Simulation summary

Compound  System  Method  Remark  Result
pristine ruthenium (0001) substrate  N atom (in C8H20N2Si; bonded to H, C and Si) of reacted SiH2(NHtBu)2 (split into C8H21N2Si (on Ru) and H (on Ru)), at a coverage of 0.63/nm²  r2SCAN ΔSCF on r2SCAN+rVV10 geometries  not checked against measurements; other products may be lower  core-level N 1s binding-energy shift (relative to N bonded to H, C and Si in gaseous SiH2(NHtBu)2, after adding the adsorbate-free surface's work function) -0.64 eV; initial-state part of the N 1s shift (relative to N bonded to H, C and Si in gaseous SiH2(NHtBu)2, after adding the adsorbate-free surface's work function) 1.48 eV; final-state (screening) part of the N 1s shift (relative to N bonded to H, C and Si in gaseous SiH2(NHtBu)2, after adding the adsorbate-free surface's work function) -2.12 eV
HBr adsorbate on a clean NiAl(110) substrate  molecular adsorption, coverage 1.08 nm⁻²  r2SCAN+rVV10  at best metastable, as a reacted form is lower in r2SCAN+rVV10  net Bader charge of the adsorbate -0.12 e; ΔΦ 0.40 eV
low-density a-InGaZnO4 model with ρ = 5.53 g·cm⁻³  O atom (bonded to 1 In, 1 Ga and 1 Zn; 3.97 Å from the defect) at an O vacancy holding two H (charge 0; as two H on metals; the missing O was bonded to 2 In and 1 Zn; nearest metals In at 2.0 Å, Zn at 2.1 Å, In at 2.1 Å, Zn at 3.6 Å and Zn at 3.6 Å)  HSE06 on r2SCAN geometries  such values missed their lab check; a learned potential made the glass  nuclear quadrupole coupling constant C_Q of ¹⁷O 5.67 MHz
aqueous acid–base equilibrium [ReO3Cl(H2O)2] ⇌ H⁺ + [ReO3Cl(OH)(H2O)]⁻  -  ωB97M-V/SMD//B3LYP-D4 with 12 explicit outer waters plus a DLPNO-CCSD(T) correction found without them  the same calculation in ωB97M-V/SMD missed its lab check; the method's mean absolute error on like measurements is 1.9 log units; a species may have a lower form  dissociation constant (pKa, 25 °C) 5.4
single Hf atom on S-deficient freestanding monolayer 1T-PtS2, one S atom removed from the top surface  -  HSE06+rVV10 on r2SCAN+rVV10 geometries  not checked against measurements; a trap on the path costs more to leave; from below, a trap on the path costs more to leave; assumes that the spin changes freely  out-of-plane diffusion barrier across the sheet from the top side, from the landing site 3.07 eV; permeation barrier through the sheet from the lower side, relative to the adsorption site where the atom lands 0.27 eV
stack of two antiparallel PtS2 monolayers slipping from the AbC AcB to the AbC BaC stacking sequence  εxx = εyy = -2%, atomic planes listed from the bottom, A/B/C for anions and a/b/c for cations  r2SCAN+rVV10  not checked against measurements  EDW (shear wall, FK model) 0.852 eV/nm; tensile domain wall energy (Frenkel-Kontorova model) 1.455 eV/nm; Frenkel–Kontorova width of a tensile-type domain wall 5.79 nm
Cl-covered Si(001)-2×1 with rebonded SB steps  reaction SiCl2(g) + Cl* → SiCl3* (insertion in a surface bond) at a surface Si atom that is rebonded to a step, A = 4.73 nm² per surface cell  transition-state theory on r2SCAN+rVV10  not checked against measurements  log10 r (r in s⁻¹ per free site), from the gas phase at 1 Torr and 400 °C 1.1; log10 r (r in s⁻¹ per free site), from the gas phase at 1 Torr and 600 °C 1.2; log10 r (r in s⁻¹ per free site), from the gas phase at 1 Torr and 800 °C 1.2; log10 r (r in s⁻¹ per free site), from the gas phase at 1 Torr and 1000 °C 1.3; log10 of the rate constant in s⁻¹ from the adsorbed state at 400 °C 8.0; log10 of the rate constant in s⁻¹ from the adsorbed state at 600 °C 9.1
single Ir adatom on Ir(111) with 25% of the surface-layer atoms replaced by Zn  -  r2SCAN+rVV10  the added element's arrangement is assumed  adatom–Ir bond length (shortest) at the most stable site 2.44 Å; height above the topmost atom of the clean surface at the most stable adsorption site 1.68 Å; net Bader charge at the lowest-energy adsorption site -0.16 e; abs(ms) of the adatom from Hirshfeld partitioning, lowest-energy adsorption site 0.31 μB
zinc monoxide (ZnO)  Mg_Zn-V_Zn, charge +1, spin 3/2, about Cs symmetry, nucleus: Zn with 4 O at 1.94 to 2.01 Å, 3.97 Å from the atom with the most spin, mean of 2 alike  HSE  the isotropic part lacks core polarization  isotropic hyperfine coupling constant of ⁶⁷Zn -6.15 MHz; ⁶⁷Zn dipolar hyperfine coupling T (A∥ = a_iso + 2T) -0.59 MHz
O-deficient, Gd-doped monoclinic ZrO2 (P21/c), 12.5% of cation sites holding Gd and 3.12% of O sites empty for charge neutrality  stress-free, Zr28Gd4O62 SQS supercell, one configuration  HSE  not checked against measurements  orientationally averaged ε∞ 4.39
electron-attachment-induced cleavage of vapor-phase SnCl3(NCO) into neutral SnCl2(NCO) and the atomic chlorine anion  -  B2GP-PLYP-D3(BJ)//ωB97X-D3(BJ)  not checked against measurements  thermochemical reaction threshold ΔE(0 K) 0.02 eV
wurtzite GaN alloyed with Yb at 25% of the cation sites  stress-free, Ga36Yb12N48 SQS supercell, one configuration  r2SCAN+rVV10  -  volume per cation site 25.05 Å³; c-to-a ratio 1.580; mean internal coordinate u 0.3854